* pristine Si(001)(2×1), band of the symmetric Si-H stretch of SiH2 bonded to C and Ge (one mode per cell) at the reacting site after the step SiH3CH3(g) → SiH2CH3* + H* (at neighbouring atoms of two dimers in one row (bare Ge and bare Ge)), 2.4 nm² surface cell: PBEsol (remark: not checked against measurements; the product may have lower forms) infrared intensity per cell for polarization perpendicular to the surface 25 km/mol
* SiO2(101) (α-cristobalite, 4.9 single silanols/nm²), band of the torsion of OH bonded to Hf (one mode per cell) at the reacting site before the step Hf-O-H* + SiCl4 → Hf-O-SiCl3* + HCl (earlier: HfCl4 binds at O-H and loses Cl as HCl, then H2O replaces the grafted group's Cl with OH, releasing HCl (three times)), 1.6 nm² surface cell: r2SCAN+rVV10 (remark: not checked against measurements; less sure, as it couples to atoms that were held) infrared intensity per cell for polarization perpendicular to the surface 24 km/mol